{"compound": "silicon carbide", "space_group": "#216", "system": "Frank partial at the edge of an interstitial-type faulted loop, Burgers vector b = 1/3⟨111⟩, dislocation line ∥ ⟨110⟩, stacking fault plane (111), most stable core found, periodic dipole array, core–core distance 15 Å", "method": "r2SCAN meta-GGA", "remark": "not checked against measurements; the cell has little or no gap, so it may not be converged", "average dislocation core energy of the C-core and Si-core dislocations, core cutoff radius b [eV/Å]": 2.153, "average line energy of the C- and Si-terminated dislocation cores, sum of core, elastic strain and fault terms [eV/Å]": 2.628}
{"compound": "amorphous mixed oxide of indium, gallium and zinc in the atomic proportions 1:1:2", "system": "Zn atom (bonded to 4 O; 3.39 Å from the defect) at interstitial H (charge -1; as H on metal; nearest metals Zn at 1.7 Å, In at 2.0 Å, Zn at 2.5 Å, Ga at 3.1 Å and Zn at 3.1 Å)", "method": "r2SCAN meta-GGA", "remark": "such values missed their lab check; a learned potential made the glass; usually not the lowest form at this charge", "nuclear quadrupole coupling constant C_Q of ⁶⁷Zn [MHz]": 29.7, "electric field gradient asymmetry parameter": 0.33}
{"compound": "hydroxylated alpha-Al2O3 (0001) carrying 15.3 × 10¹⁴ bridging OH/cm²", "system": "band of the bend of OH bonded to two Al (one mode per cell) at the reacting site after the step O-MoF5* + H2O → O-MoF4(OH)* + HF (earlier: MoF6 binds at O-H and loses F as HF), slab model with a cell area of 1.4 nm²", "method": "DFT (PBEsol)", "remark": "not checked against measurements; the product may have lower forms; less sure, as it couples to atoms that were held", "integrated IR absorption intensity per cell, polarised along the surface normal [km/mol]": 4.5}
{"compound": "c-silicon", "system": "substitutional germanium atom next to fluorine at an interstitial site, charge +1, C1 but nearly Cs symmetry, atom: the defect's F, with 2 Si as neighbours", "method": "r2SCAN meta-GGA", "Einstein frequency along the stiffest axis (all other atoms fixed) [cm^-1]": 553, "single-atom vibrational frequency along the axis of intermediate stiffness with all other atoms frozen [cm^-1]": 115, "Einstein wavenumber along the softest principal axis (all other atoms fixed) [cm^-1]": 104}
{"compound": "breaking of the Si-N bond by OH⁻(aq) in SiN_x modeled as the cluster Si(NH2)3-NHSiF3", "system": "extra explicit waters: 3, etchant: 1 M, mechanism: associative", "method": "ωB97M-V/SMD//B3LYP-D4", "remark": "this method missed its lab check; the change with temperature is unreliable; ωB97M-V's Si-N barriers are far below those from measured etch rates", "Δ‡G at 80 °C (greatest increase from the reactants or any preceding local minimum) [kJ/mol]": 80.5, "base-10 logarithm of the per-bond Eyring rate in s⁻¹ at 80 °C and an etchant concentration of 1 mol L⁻¹": 1.0}
{"compound": "InGaZnO4 quenched into the amorphous state at 270 K ps⁻¹", "system": "H atom (neighbours Ga at 1.80 Å (which has 4 O), In at 1.96 Å (4 O); nearest O at 2.54 and 2.65 Å) at an O vacancy holding one H (charge +1; as H on metal; the missing O was bonded to 1 In, 1 Ga and 1 Zn; nearest metals Ga at 2.0 Å, In at 2.1 Å, Zn at 2.7 Å, In at 3.1 Å and Ga at 3.4 Å)", "method": "r2SCAN meta-GGA", "remark": "such values missed their lab check, which had only other elements; a learned potential made the glass", "²H quadrupole coupling constant C_Q [MHz]": 0.057, "electric field gradient asymmetry parameter": 0.17}
{"compound": "α-cristobalite SiO2(101) with 2.4 OSiMe3 and 2.4 OH per nm²", "system": "O atom (in O4Ru; bonded to Ru; accepting an H bond from O; one of 2 alike) of reacted RuO4 (turned into CH3O4Ru (with CH3 from the slab, on Si)), coverage 0.61 per nm²", "method": "PBEsol ΔSCF on r²SCAN+rVV10 geometries", "remark": "not checked against measurements; one of several forms of this termination; other products may be lower; less sure, as electrons probably drifted into a level that the hole pulls down", "O 1s core-electron binding energy shift (ΔCEBE) relative to O bound to Ru in an isolated RuO4 molecule [eV]": -2.50}
{"compound": "amorphous mixed oxide of indium, gallium and zinc in the atomic proportions 5:1:3", "system": "In atom (bonded to 6 O; 4.00 Å from the defect) at an O vacancy (charge +2; the missing O was bonded to 3 In and 1 Ga; nearest metals In at 2.3 Å, In at 2.3 Å, Ga at 2.5 Å, In at 2.6 Å and In at 3.4 Å)", "method": "r2SCAN meta-GGA", "remark": "such values missed their lab check, which had only other elements; a learned potential made the glass", "C_Q (e²qQ/h) of ¹¹⁵In [MHz]": -121, "electric field gradient asymmetry parameter": 0.77}
{"compound": "bare W(110) versus amorphous SiO2 with 4.1 OH per nm²", "system": "initial uptake of tricarbonyl(trimethylenemethane)ruthenium after the inhibitor acetylacetone (enol) (100 Pa; a full layer wherever it stays), precursor at 10 Pa", "method": "transition-state theory on optB88-vdW//r²SCAN+rVV10 (no better than guessing on published processes)", "remark": "r2SCAN+rVV10 missed its lab check on sticking probabilities; first steps on ideal surfaces, not a film's selectivity; one patch of a glass that a learned potential made; the reference surface relaxed to a lower form; the slab has a lower form; this approach missed its lab check on selectivity; uptake on W(110) is rough", "orders of magnitude by which uptake on W(110) is faster than on SiO2 at 150 °C": -28.2}
{"compound": "defect complex of an oxygen vacancy and an added hydrogen atom near the a-HfO2/a-InGaZn4O7 heterointerface", "system": "a-InGaZn4O7 side of interface 1, d = 0.6 Å", "method": "HSE06 hybrid DFT", "remark": "one site in one model; the passivant doesn't stay bonded at the defect; its depth differs with its charge; this method missed its lab check", "a_iso (69Ga, atom with the most spin, q = +2) [MHz]": 2338.4}
{"compound": "the reaction Nb(N(CH3)2)5* → Nb(N(CH3)2)4* + N(CH3)2* on Si-terminated NbSi2(10-12)", "method": "rev-vdW-DF2", "remark": "this method missed its lab check; an earlier saddle may be higher", "intrinsic activation energy of the surface step, from the adsorbed reactant [eV]": 0.25, "ETS relative to the gas-phase reactant [eV]": -0.71}
{"compound": "the transition state of the gas-phase reaction CoCp2 + Si(OH)(NH2)3 → Co(OSi(NH2)3)Cp + CpH", "system": "doublet path; second reactant: a molecular model of a silanol on nitride; surface modeled: silicon nitride", "method": "ωB97X-D3(BJ)", "remark": "another of the model's groups binds in the highest saddle, which may lie too low", "d(H–C) of the forming bond [Å]": 1.32, "H–C Mayer bond order (forming bond)": 0.55}
{"compound": "elementary step CH3C(CH3)NC* → CH3C(CH2)NC* + H* at the Ni/Si-terminated (111) surface of NiSi", "method": "RPBE//rev-vdW-DF2", "intrinsic activation energy of the surface step, from the adsorbed reactant [eV]": 1.61}
{"compound": "Ti(OiPr)4 adsorbed on Ru(0001), with a full layer of H in fcc hollows", "system": "coverage 0.63 per nm², intact", "method": "r²SCAN+rVV10", "smallest interatomic distance between non-bonded adsorbate H and surface Ru atoms [Å]": 2.83, "largest change in Ti–O bond distance upon adsorption [Å]": -0.028}
{"compound": "Be-substituted rocksalt MgO (2 Be_Mg per 16-f.u. cell)", "system": "one special quasirandom structure, (111) film biaxially strained by -2%, space group P1, pseudocubic a ≤ b ≤ c", "method": "DFT-LDA", "remark": "not checked against measurements", "a-axis lattice constant [Å]": 4.090, "b-axis length [Å]": 4.091, "c-axis lattice constant [Å]": 4.091, "V_cell/Z [Å^3]": 17.10, "greatest deviation of any interaxial angle from 90° [°]": 1.0}
{"compound": "amorphous In-Ga-Zn oxide (In:Ga:Zn = 1:3:2)", "system": "O atom (bonded to 1 In, 1 Ga and 1 Zn; 2.87 Å from the defect) at interstitial H (charge -1; as H on metal; nearest metals Zn at 1.6 Å, In at 2.1 Å, Ga at 2.4 Å, Ga at 3.1 Å and Ga at 3.2 Å)", "method": "LAK on r²SCAN geometries", "remark": "such values missed their lab check; a learned potential made the glass; usually not the lowest form at this charge; includes a lasting rearrangement of the glass", "C_Q(¹⁷O) [MHz]": 4.73}